- Cl-for-Sc substitution at the Al$_3$Sc(111)‖3C-SiC(111) (Si-terminated) coincidence interface, one solute atom per 1.16 nm², with SiC strained 4.1% and 4.1% to fit a 4:13 surface-cell match at 13.9° rotation: PBEsol (remark: the same calculation in r2SCAN missed its lab check; an idealized interface, with no sites tried inside the SiC; the conductor would break within itself first; includes a transfer of charge that parted faces wouldn't have) Rice-Wang change in the work of separation per solute atom (negative if embrittling) (solute on the SiC fracture surface) -1.38 eV
- monoclinic HfO$_2$ (P2$_1$/c), ($\mathrm{Ti_{Hf}}$–$\mathrm{N_{O}}$) defect complex, charge +2, spin 1/2, on the O site with 3 Hf at a mean 2.08 Å, about C1 symmetry, nucleus: Ti with 6 O at 1.92 to 2.26 Å and 1 N at 2.01 Å, part of the defect, 2.01 Å from the atom with the most spin: r2SCAN on HSE06 geometries (remark: transition-metal guests' couplings missed their lab check; the orbital term is left out, and may be large; in a test radical the isotropic part was over 25% off the all-electron value) axial ⁴⁷Ti hyperfine coupling b (A∥ = a + 2b) -0.45 MHz